We ran PBEsol+DMFT on a neutral cobalt vacancy (VCo) (site 1 of 2) in iron cobalt nickel boride FeCoNiB3 (space group Pm, no. 6) (48-atom cell) and found that its largest lasting moment of a d shell in the paramagnet is 0.552 μB and its largest instantaneous moment of a d shell is 1.776 μB. We ran DFT-HSE06 on the (10-10) surface of Sc2S (space group P63/mmc) (14.8 Å film) and found that its work function is 2.8 eV. When zirconium incorporated on the hafnium sublattice (ZrHf) in intermetallic HfTiInAl (space group P4mm, no. 99) (1 in 8) is calculated with DFT-r2SCAN, the lattice constant a is 2.975 Å, the lattice constant c is 8.490 Å, the mean distance from the doped site to its 12 nearest neighbours is 3.036 Å and the change in volume per atom is 0.200 %. When YRh2B2C (100) (space group I4/mmm, no. 139) (9.4 Å film) is calculated with DFT-PBEsol, the work function is 4.4 eV.